Calculated properties

ordered W₀.₅Mo₀.₅Se₂ [Pm], carriers: electrons by a model fitted to full electron-phonon transport (PBEsol, on bands fitted to HSE06's, with spin-orbit coupling) => optimized power factor S²σ for electron doping (directional mean, model calibrated on full matrix elements) 75 μW/(cm K²)
rubidium cadmium chloride [Pnma], carriers: electrons by a model fitted to full electron-phonon transport (PBEsol, on bands fitted to HSE06's) => optimized power factor S²σ for electron doping (directional mean, model calibrated on full matrix elements) 1.4 μW/(cm K²)